Computed values

Task: estimate the r²SCAN+rVV10 result for Ba5Sc2NbO9Br2 (P4mm).
Answer: total magnetic moment per atom 0.0 Bohr magnetons per atom